Simulation summary

formula	symmetry	system	functional	remark	result
polar orthorhombic ZrO₂	-	Li at the Zr position (Li(Zr))	DD-RSH-CAM	this charge state isn't settled	nearest-neighbour Li–O distance, charge state +3 1.84 Å; off-center displacement of Li (charge state +3) 0.76 Å; nearest-neighbour Li–O distance, charge state +2 1.89 Å; off-center displacement of Li (charge state +2) 0.76 Å
alpha-BeO	-	Li at the Be position (Li(Be))	HSE06	-	nearest-neighbour Li–O distance, charge state +1 1.73 Å; off-center displacement of Li (charge state +1) 0.13 Å; nearest-neighbour Li–O distance, charge state 0 1.77 Å; off-center displacement of Li (charge state 0) 0.10 Å; nearest-neighbour Li–O distance, charge state -1 1.80 Å; off-center displacement of Li (charge state -1) 0.01 Å
alpha-Al2O3	R-3c	interstitial Li	HSE06	-	nearest-neighbour Li–O distance, charge state +1 1.92 Å
tausonite (TiSrO₃)	-	Li at the Sr position (Li(Sr))	DD-RSH-CAM	-	nearest-neighbour Li–O distance, charge state +1 1.94 Å; off-center displacement of Li (charge state +1) 0.82 Å; nearest-neighbour Li–O distance, charge state -1 2.05 Å; off-center displacement of Li (charge state -1) 1.15 Å
o-HfO₂	Pca2₁, #29	Li at the Hf position (Li(Hf))	DD-RSH-CAM	-	nearest-neighbour Li–O distance, charge state -3 2.00 Å; off-center displacement of Li (charge state -3) 0.33 Å
tetragonal rutile SnO₂	-	interstitial Li (Liᵢ)	HSE06	-	nearest-neighbour Li–O distance, charge state +1 1.84 Å
GaInZnO₄	R3m, #160	Li at the In position (Li(In))	DD-RSH-CAM	this charge state isn't settled	nearest-neighbour Li–O distance, charge state +2 1.84 Å; off-center displacement of Li (charge state +2) 0.77 Å; nearest-neighbour Li–O distance, charge state +1 1.90 Å; off-center displacement of Li (charge state +1) 0.58 Å; nearest-neighbour Li–O distance, charge state -1 1.95 Å; off-center displacement of Li (charge state -1) 0.36 Å
beta-Ga₂O₃	C2/m, #12	interstitial Li (Liᵢ)	DD-RSH-CAM	-	nearest-neighbour Li–O distance, charge state +1 1.73 Å
α-TeO2	P41212	interstitial Li	HSE06	-	nearest-neighbour Li–O distance, charge state +1 1.86 Å
bixbyite In₂O₃	-	interstitial Li (Liᵢ)	HSE06	-	nearest-neighbour Li–O distance, charge state +1 1.82 Å
rutile TiO2	P42/mnm	interstitial Li	HSE06	-	nearest-neighbour Li–O distance, charge state +1 1.78 Å; nearest-neighbour Li–O distance, charge state 0 1.78 Å
Cu₂O	Pn3̄m, #224	interstitial Li (Liᵢ)	DD-RSH-CAM	this charge state isn't settled	nearest-neighbour Li–O distance, charge state +1 2.09 Å; nearest-neighbour Li–O distance, charge state 0 2.06 Å